DFT results

crystal; system; method; remark; result
gaseous RhCp(PMe3); name: (cyclopentadienyl)(trimethylphosphine)rhodium; r²SCAN-D4//ωB97X-D3(BJ); not checked against measurements; vertical electron detachment energy of the anion 0.98 eV
amorphous InGaZnO₄ (a-InGaZnO₄); "O atom (bonded to 1 In, 2 Ga and 1 Zn; 2.52 Å from the defect) at interstitial H (charge -1; as H on metal; nearest metals Ga at 1.8 Å, In at 2.0 Å, Zn at 2.3 Å, Ga at 2.9 Å and In at 3.2 Å)"; r2SCAN; "not checked against measurements; a learned potential made the glass; usually not the lowest form at this charge; includes a lasting rearrangement of the glass; without the cell's charged background, about 0.2 eV higher per unit of positive charge; with the core hole its sign may differ"; "initial-state ΔBE(O 1s) vs. the O mean in the defect-free film -0.22 eV; initial-state O 1s core-level binding energy shift relative to the same atom in the defect-free structure -0.18 eV"
gaseous SiF2I; name: difluoroiodosilyl radical; ωB97X-D3(BJ); -; zero-point energy 0.180 eV
initially bare NiSi(010) surface (Pnma, shortest axis b) at an adsorbed I coverage of 7.1 nm⁻²; 1.13 nm² cell; r²SCAN+rVV10; "a rebuilt layer, which a real surface needn't reach; the starting surface has a lower form"; back-bond scission count per cell 9
the reaction SiI3N(C(CH3)(NCH3))(CH3)* → Me-amd* + SiI3* on Si-terminated NiSi2(111); Me-amd: N,N'-dimethylacetamidinate; harmonic transition-state theory on optB88-vdW//rev-vdW-DF2; "the same calculation in rev-vdW-DF2 missed its lab check on barriers; a lower, chelated state may have been missed; only an estimate, as no saddle converged"; "log10 kf(200 °C) in s⁻¹ 13.0; log10 kf(300 °C) in s⁻¹ 13.1; log10 kf(400 °C) in s⁻¹ 13.1"
N_O substitutional defect in the Mo(110)/m-HfO₂(010)/Mo(110) heterostructure; 1.4 Å from the electrode's outer plane at interface 1, at a site bonded to 2 Hf + 2 Mo, 9.4×10¹³ per cm²; PBEsol; "one site in one model; not checked against measurements"; formation energy with EF at the electrode Fermi level, relative to N₂ and O₂ molecules 1.89 eV
organosilicate glass (SiCOH) with two methyl groups to three Si (modelled as Si27C18O45H54); one triplet O2 molecule, at one cell's bottleneck, centred 1.75 Å from the nearest atom of the undisturbed glass, closest contact O to H 2.57 Å; PBE0-D3(BJ) on r²SCAN+rVV10 geometries; "not checked against measurements; the glass is a bond-switching model; the search can miss sites where the gas takes an electron or reacts; what the saddle joins is unconfirmed; the top is approximate, as no saddle converged"; "permeation activation energy EP (maximum along the most favorable pathway through the glass, measured from the free gas) 0.01 eV; energy barrier for diffusion along the easiest path through the glass (highest point minus lowest-energy site) 0.23 eV"
wurtzite GaN with Y on 16.7% of the cation sites; (0001) film at -3% biaxial strain, one quasi-random Ga40Y8N48 cell, uniform polarization reversal through the layered hexagonal structure; PBEsol; not checked against measurements; "barrier height for polarization switching 520.5 meV per formula unit; energy difference between the reversed and initial states at fixed dopant positions 3.9 meV per formula unit"